Computed values

Formula  Space group  Case  Functional  Remark  ΔE_sub [eV]
Ga5PAs4  Cm  Sb substituting for As (site 3 of 4), 1 in 12  PBEsol  -  0.63
hexagonal NbWMo2Se8  P-6m2  S incorporated on the Se sublattice (site 4 of 4), on 1 of 24 sublattice sites  LDA  doubtful: it includes the strain energy of another functional's geometry  -0.58